* alpha-cristobalite SiO2 (101) surface carrying 4.9 × 10¹⁴ single silanols/cm², band of the rock of CH2 bonded to C and N (mixed with the C-C stretch of CH2 bonded to C and N; the 3rd highest in wavenumber of 4 such; one mode per cell) at the reacting site after the step O-H* + SiMe3(NC4H8) → O-SiMe2(NC4H8)* + CH4, computational cell 1.6 nm² in area: DFT-PBEsol (remark: not checked against measurements; the product may have lower forms) IIR per cell (E ⊥ surface) 1.0 km/mol